Computed values

compound; symmetry; functional; result
SrAuGa; P6₃/mmc, #194; r²SCAN; "average partial charge on strontium by Bader partitioning 1.42 e; average partial charge on gold by Bader partitioning -1.33 e; average partial charge on gallium by Bader partitioning -0.09 e"
Ti4Co2In5; P2/m; r²SCAN; "average partial charge on titanium by Bader partitioning 1.21 e; average partial charge on cobalt by Bader partitioning -1.29 e; average partial charge on indium by Bader partitioning -0.45 e"
Y₂In₅Ge; Pmmm, #47; r²SCAN; "average partial charge on yttrium by Bader partitioning 1.50 e; average partial charge on indium by Bader partitioning -0.41 e; average partial charge on germanium by Bader partitioning -0.93 e"
SrAgGa₂; Cmcm, #63; r²SCAN; "average partial charge on strontium by Bader partitioning 1.35 e; average partial charge on silver by Bader partitioning -0.61 e; average partial charge on gallium by Bader partitioning -0.37 e"
Ag₂Au₈In; C2/m, #12; r²SCAN; "average partial charge on silver by Bader partitioning 0.28 e; average partial charge on gold by Bader partitioning -0.19 e; average partial charge on indium by Bader partitioning 0.92 e"
Rb4SiS4; P42/nmc; r2SCAN+rVV10; "average partial charge on rubidium by Bader partitioning 0.81 e; average partial charge on silicon by Bader partitioning 2.65 e; average partial charge on sulfur by Bader partitioning -1.47 e"
WPtCu; P4/nmm, #129; r²SCAN; "average partial charge on tungsten by Bader partitioning 0.53 e; average partial charge on platinum by Bader partitioning -0.69 e; average partial charge on copper by Bader partitioning 0.16 e"
Fe₁₅Co; Pm3̄m, #221; r²SCAN; "average partial charge on iron by Bader partitioning 0.02 e; average partial charge on cobalt by Bader partitioning -0.26 e"
LaNiPdGa; R3m, #160; r²SCAN; "average partial charge on lanthanum by Bader partitioning 1.49 e; average partial charge on nickel by Bader partitioning -0.56 e; average partial charge on palladium by Bader partitioning -0.96 e; average partial charge on gallium by Bader partitioning 0.03 e"
V2MoB2; P4/mbm; r²SCAN; "average partial charge on vanadium by Bader partitioning 1.13 e; average partial charge on molybdenum by Bader partitioning 0.07 e; average partial charge on boron by Bader partitioning -1.16 e"
Ti₅TaC₅; C2/m, #12; r²SCAN; "average partial charge on titanium by Bader partitioning 1.55 e; average partial charge on tantalum by Bader partitioning 2.05 e; average partial charge on carbon by Bader partitioning -1.96 e"
La₁₄ScAl; P4/mmm, #123; r²SCAN; "average partial charge on lanthanum by Bader partitioning 0.10 e; average partial charge on scandium by Bader partitioning 0.16 e; average partial charge on aluminum by Bader partitioning -1.53 e"
ScRhIrGa; F4̄3m, #216; r²SCAN; "average partial charge on scandium by Bader partitioning 1.59 e; average partial charge on rhodium by Bader partitioning -0.76 e; average partial charge on iridium by Bader partitioning -1.34 e; average partial charge on gallium by Bader partitioning 0.51 e"
V₂Ru₃; I4/mmm, #139; r²SCAN; "average partial charge on vanadium by Bader partitioning 1.18 e; average partial charge on ruthenium by Bader partitioning -0.79 e"
K2Ag3Br8; C2/m; r2SCAN+rVV10; "average partial charge on potassium by Bader partitioning 0.86 e; average partial charge on silver by Bader partitioning 0.65 e; average partial charge on bromine by Bader partitioning -0.46 e"
Ba₂SrSn₂As₄; C2/m, #12; r2SCAN+rVV10; "average partial charge on barium by Bader partitioning 1.34 e; average partial charge on strontium by Bader partitioning 1.41 e; average partial charge on tin by Bader partitioning 0.41 e; average partial charge on arsenic by Bader partitioning -1.23 e"